PBEsol on r2SCAN geometries gives W at an Ni site in a-Ni<sub>50</sub>Zr<sub>50</sub> (mean over sites) (remark: not checked against measurements; a learned potential made the glass; only 2 sites gave a value) a formation energy of the substitutional atom, bulk W and Ni references of 1.76 eV.

r2SCAN+rVV10 predicts that a regular Al-O bond near the interface of Al<sub>2</sub>O<sub>3</sub>-covered Ge(001) (0.9 Å into the amorphous Al2O3 from interface 1, the upper (001) face of Ge against Al2O3, total charge 0, reaction: Al-O + HF → Al-F + H-O) (remark: one path at one site in one model; a route with other bond changes is lower; the end is hardly a minimum; not checked against measurements) has an energy of the transition state relative to the final state of 0.01 eV.

r2SCAN-D4//ωB97X-D3(BJ) predicts that the gas-phase oxidative addition Ir(hfac)(CO) + CH4 → IrH(hfac)(CH3)(CO) (hfac: hexafluoroacetylacetonate) (remark: the same calculation in ωB97M-V missed its lab check on activation energies) has an enthalpy of the singlet transition state for step 2 of 2 relative to the separated reactants at 298 K of -101.3 kJ/mol.

DFT-HSE06 predicts that Er<sub>Al</sub> in ordered In<sub>0.75</sub>Al<sub>0.25</sub>As (P-43m) (an ordered alloy, with the pure elements as reservoirs) (remark: the guest's 4f shell is frozen; not checked against measurements) has a defect formation energy with E<sub>F</sub> halfway between the VBM and CBM of -0.65 eV, a stable charge state q at midgap E<sub>F</sub> of 0.00 e and an E<sub>form</sub> at the VBM (q = 0) of -0.65 eV.

RPBE//rev-vdW-DF2 predicts that the reaction Ni(iPr-amd)2* → Ni(iPr-amd)* + iPr-amd* on Al/Ni-terminated NiAl(110) precovered with 7.3 CH3 per nm² (1.64 nm² cell, iPr-amd: N,N'-diisopropylacetamidinate) (remark: the barrier may be too high, as the path starts above the reactants' lowest state; only an estimate, as no saddle converged) has a transition-state level on the energy profile, with the gas-phase reactant as zero of 4.65 eV.

rev-vdW-DF2 predicts that the band of the O-H stretch of hydrogen-bonded OH bonded to Ga and In (one mode per cell) at the reacting site before the step O-AlCl2* + H2O → O-AlCl(OH)* + HCl (earlier: AlCl3 monomer binds at O-H and loses Cl as HCl) on amorphous InGaZnO<sub>4</sub> surface carrying 6.9 × 10¹⁴ OH/cm² (1.2 nm² cell) (remark: such values missed their lab check in r2SCAN+rVV10; one small patch, and a learned potential made the glass) has a harmonic wavenumber of 3200 cm^-1.

DFT-r2SCAN predicts that an O atom (bonded to 2 Ga and 1 Zn at 1.83 to 1.94 Å) in amorphous indium gallium zinc oxide with an atomic ratio of In:Ga:Zn = 1:4:1 (defect-free, quenched sample 6) (remark: such values missed their lab check; a learned potential made the glass) has a ¹⁷O quadrupole coupling constant (C_Q) of 4.87 MHz and a quadrupolar asymmetry parameter η<sub>Q</sub> of 0.30.

DFT-HSE06 predicts that a nearest-neighbor In<sub>Si</sub>–Au<sub>Si</sub> pair in diamond cubic silicon (Fd-3m) (charge 0, spin 1, about C3v symmetry, nucleus: Au with 3 Si at 2.40 to 2.41 Å and 1 In at 2.75 Å, part of the defect and with the most spin) (remark: transition-metal guests' couplings missed their lab check; the ground state is unsure; the orbital term is left out, and may be large) has a ¹⁹⁷Au isotropic hyperfine coupling constant of -44.7 MHz and a b(¹⁹⁷Au) (A<sub>∥</sub> = A<sub>iso</sub> + 2b) of -10.6 MHz.

r2SCAN+rVV10 on rescaled rev-vdW-DF2 geometries predicts that W substituting for one Si atom at a depth of 5.0 Å in Si/Ti-terminated TiSi(210) (axes b < c < a) (remark: the same calculation in rev-vdW-DF2 missed its lab check on pure metals) has a W_Si defect formation energy with chemical potentials from solid W and solid Si of 3.41 eV.

r2SCAN+rVV10 predicts that the reaction O-Ta(NMe2)4* + H2 → O-TaH(NMe2)3* + HNMe2 (co-reactant's ligand exchange; following O-H* + Ta(NMe2)5 → O-Ta(NMe2)4* + HNMe2; the grafted Ta is bonded to one O of the surface) on (101) face of α-cristobalite (SiO<sub>2</sub>) bearing 4.9 single silanols (≡Si–OH) per square nanometre (1.63 nm² cell) has a theoretical E<sub>LUMO</sub> − E<sub>HOMO</sub> of the thin slab before the step (surface states counted) of 3.81 eV, a theoretical band gap of the thin slab at the transition state (surface states included) of 3.05 eV and a theoretical HOMO–LUMO gap of the thin slab after reaction (including surface states, any gaseous by-product removed) of 3.68 eV.

G0W0@ωB97X-D3(BJ)//ωB97X-D3(BJ) predicts that gaseous HMe-amd (name: N,N'-dimethylacetamidine) has a binding energy of occupied level 13 counted down from the HOMO, degenerate levels counted once of 18.4 eV.

DFT-HSE06 gives Sn on Zn's site with added H near the interface of amorphous Al2O3 on ZnO(11-20) (2.3 Å into the ZnO from interface 1) (remark: one site in one model; this method missed its lab check) a +3/+1 trap level above the ZnO valence band edge of 2.33 eV.